DFT results

LAK on r2SCAN geometries gives a Ga atom (bonded to 5 O; 3.17 Å from the defect) at an O vacancy holding one H (charge +1; as H on metal; the missing O was bonded to 3 In and 1 Zn; nearest metals In at 2.1 Å, In at 2.1 Å, In at 2.5 Å, Zn at 2.7 Å and Ga at 3.1 Å) in amorphous InGaZnO₄ generated with a cooling rate of 3 K/ps (remark: such values missed their lab check; a learned potential made the glass) a nuclear quadrupole coupling constant C_Q of ⁷¹Ga of -16.0 MHz.